First-principles data

formula & space group & case & functional & remark & result \\
\hline
Ga3AlN4 & Cm & neutral H interstitial, 32-atom cell & DFT (PBEsol) & - & largest host-atom relaxation distance 0.481 angstrom \\
PdPtCu$_6$ & Fm$\bar{3}$m, No. 225 & - & DFT (PBEsol) & - & cell volume per atom 12.2 Å3/atom \\
TlGaGe$_2$Te$_2$ & R3m, No. 160 & - & DFT-LDA & - & min. optical phonon freq. at Γ (imag. as negative) 30.62 cm⁻¹ \\
Co1 Ni1 Pt1 Si6 & Imm2 & - & PW91 & - & calculated E$_g$ 0.00 eV \\
CoCu(0 0 1) surface & Pmmn, No. 59 & film thickness 20.1 Å & DFT (PBEsol) & - & D(E) averaged from about 0.2 eV below to about 0.2 eV above E$_F$ 0.899 states/eV per atom; spin polarization near E$_F$ -65.43 %; maximum atom-resolved spin moment 1.653 Bohr magnetons \\
ordered Zr$_{0.5}$Ti$_{0.5}$O$_2$(1 0 0) surface & C2, No. 5 & film thickness 9.7 Å & rigid-ion Morse (force field) & doubtful & surface formation energy 1.95 J/m^2 \\
karrooite (MgTi2O5) & Cmcm & (001) surface, 10.1 Å film & PET-OMat-S+D3(BJ) (machine-learned potential) & - & surface formation energy 1.42 J/m^2 \\
TiSe & - & (100)-oriented slab, roughly 10 Å in thickness, outermost Se sites occupied by S & MS2 & - & D(E) averaged from about 0.2 eV below to about 0.2 eV above E$_F$ 0.771 states/eV per atom \\
ordered Sn$_{0.5}$Ge$_{0.5}$Te & P4/mmm, No. 123 & - & DFT (r2SCAN) & doubtful: it includes the strain energy of another functional's geometry & formation energy from the elements -0.10 eV per atom \\
1T-Li$_2$MnO$_2$ & - & N substituting for O (N$_\text{O}$), 25% N doping & HSE03 & doubtful & calculated largest energy gap near the Fermi level 0.692 eV \\
Ba$_2$TiO$_4$ & I4/mmm, No. 139 & neutral missing Ti atom (V$_\text{Ti}$), 35-atom simulation cell & DFT (PBEsol) & - & calculated largest energy gap near the Fermi level 2.596 eV; calculated electronic gap between occupied and empty levels 0.000 eV \\
YIn3 & - & (111) film, about 10 Å thick, with Al for the outermost In & WC & - & E$_{vac}$ − E$_F$ 3.61 eV \\
ZrNi$_4$As$_2$(0 0 1) surface & P4$_2$/mnm, No. 136 & film thickness 9.3 Å & DFT (PBE) & - & calculated E$_g$ 0.00 eV \\
Hf4ZrC5 & C2/m & (100) surface, 9.4 Å film & PET-MAD-S 1.6 (machine-learned potential) & - & surface formation energy 4.05 J/m^2 \\
CuInPI(11$\bar{2}$0) surface & R3m, No. 160 & film thickness 10.3 Å & DFT (PBE) & - & EA 3.92 eV \\
LiGaS2 & Pna21 & neutral S vacancy (site 2 of 2), 32-atom cell, from the pure elements & PBEsol+D3(BJ) & doubtful: it includes the strain energy of another functional's geometry & E$_{form}$ 3.17 eV \\
TiPtSi(1 1 0) surface & F$\bar{4}$3m, No. 216 & film thickness 4.2 Å & rev-vdW-DF2 & - & E$_{vac}$ − E$_F$ 4.31 eV \\
WNbO$_4$ & P$\bar{4}$2$_1$m, No. 113 & - & DFT (PBE) & - & formation energy from the elements -2.19 eV per atom \\
Zr$_2$HfSiO$_8$ & Cmmm, No. 65 & - & DFT (PBEsol) & - & calculated largest energy gap near the Fermi level 2.390 eV; calculated electronic gap between occupied and empty levels 2.390 eV \\
FeB-type YNi(0 0 1) surface & - & film thickness 8.1 Å & DFT (PBEsol) & - & average nearest-neighbor distance ⟨d$_{NN}$⟩ 2.571 angstrom; film thickness t from the outermost nuclear positions 6.817 angstrom; closest atom–atom distance 2.398 angstrom \\
In$_4$AlPAs$_4$ & Cm, No. 8 & neutral missing In atom (V$_\text{In}$) (site 3 of 4), pure-element reservoirs, 30-atom supercell & DFT (PBE) & doubtful & E$_{form}$ 3.76 eV \\
ordered Zr$_{0.5}$Ti$_{0.5}$Si & Pmn2$_1$, No. 31 & - & AM05 & - & D(E) averaged from about 0.2 eV below to about 0.2 eV above E$_F$ 0.295 states/eV per atom \\
fluorite-type CoSi2 & Fm-3m & (110) surface, 3.8 Å film & DFT (PBEsol) & - & surface formation energy 1.89 J/m^2 \\
ordered NiGe$_{0.5}$Si$_{0.5}$(1 0 0) surface & P2$_1$, No. 4 & film thickness 9.2 Å & DFT (PBEsol) & - & D(E) averaged from about 0.2 eV below to about 0.2 eV above E$_F$ 0.378 states/eV per atom \\
SnSTe(0 0 1) surface & F$\bar{4}$3m, No. 216 & film thickness 16.9 Å & DFT (PBE) & - & average nearest-neighbor distance ⟨d$_{NN}$⟩ 2.706 angstrom; film thickness t from the outermost nuclear positions 14.45 angstrom; closest atom–atom distance 2.497 angstrom \\
LiScS$_2$ & P3m1, No. 156 & N substituting for S (N$_\text{S}$) (site 6 of 6), site fraction 1/18 & DFT (PBE) & doubtful: the moment doesn't fit the electron count, so bands are partly filled on this k-mesh & net spin magnetisation per cell 0.751 Bohr magnetons; maximum atom-resolved spin moment 0.131 Bohr magnetons \\
AlCu & R$\bar{3}$m, No. 166 & neutral missing Al atom (V$_\text{Al}$), 32-atom simulation cell & PBE+D3(BJ) & - & D(E) averaged from about 0.4 eV below to about 0.4 eV above E$_F$ 0.353 states/eV per atom \\
Ag$_2$As$_2$S$_3$Te$_2$Se & Cm, No. 8 & - & DFT-LDA & - & cell volume per atom 22.6 Å3/atom \\
Mg2Zn3Te5 & Cm & Bi substituting for Zn (site 3 of 3), 1 in 9 & DFT (r2SCAN) & doubtful: it includes the strain energy of another functional's geometry & substitution energy 2.43 eV \\
B$_3$As$_2$Sb & P3m1, No. 156 & - & HSEsol & - & calculated minimum vertical band gap 2.282 eV \\
NbN & - & (10$\bar{1}$0)-oriented slab, with a thickness of about 10 Å & DFT (PBEsol) & - & a-axis length 2.958 angstrom; b-axis length 5.511 angstrom; average nearest-neighbor distance ⟨d$_{NN}$⟩ 2.151 angstrom; height difference Δz between the highest and lowest atoms 9.001 angstrom \\
Be$_2$Co$_4$GaGe(11$\bar{2}$0) surface & R$\bar{3}$m, No. 166 & film thickness 7.7 Å & DFT (PBE) & - & D(E) averaged from about 0.2 eV below to about 0.2 eV above E$_F$ 0.775 states/eV per atom \\